triclinic C<sub>4</sub>H<sub>5</sub>BrClN<sub>3</sub> (No. 2), +4.5% biaxial strain in the (001) plane, other dimensions held
functional: HSE06+D3
mean electron mass: 3.85 m_e

tetragonal Na<sub>6</sub>NbPS<sub>8</sub> (No. 115)
functional: DFT-r2SCAN
remark: doubtful
mean electron mass: 3.49 m_e

tetragonal BaPbTe<sub>2</sub> (No. 123)
functional: SCAN
mean electron mass: 0.16 m_e

MgTl2CdF6 (P4/mmm), at 3 GPa
functional: GLLB-SC
mean electron mass: 0.53 m_e